Computed values

compound & symmetry & system & functional & remark & substitution energy [eV] \\
\hline
tetragonal Mg1 S4 Zn3 & No. 121 & substitutional Cl on the S site, 1 in 16 & DFT (PBEsol) & doubtful & 1.57 \\
tetragonal Cu1 Si2 Zr1 & No. 129 & substitutional Li on the Cu site, 1 in 8 & PET-OMat-S (machine-learned potential) & - & 0.10 \\
trigonal Mg2 O3 Zn1 & No. 164 & substitutional Al on the Zn site, 1 in 4 & DFT (PBEsol) & - & -0.93 \\
CsBeCl3 & C2/m & Br substituting for Cl (3-fold site), 1 in 18 & hybrid DFT (HSE06) & - & 0.49 \\
Cr3Si & Pm-3n & In substituting for Si, 1 in 8 & DFT (PBEsol) & - & 3.49 \\
tetragonal Cu1 In1 Pd6 & No. 123 & substitutional Ag on the Pd site (next to 2 Cu, 2 In and 8 Pd), 1 in 24 & hybrid DFT (HSE06) & - & 0.19 \\
trigonal Co1 Ru2 & No. 164 & substitutional Fe on the Ru site, 1 in 18 & SevenNet-0 (machine-learned potential) & - & 0.13 \\
tetragonal Ag4 Pd5 Pt1 & No. 123 & substitutional Au on the Pd site (site 1 of 3), 1 in 20 & PET-OMat-S (machine-learned potential) & - & -0.22 \\